When the (0001) surface of W2As3S4 (space group P312) is calculated with r2SCAN+rVV10, the surface formation energy is 0.13 J/m^2.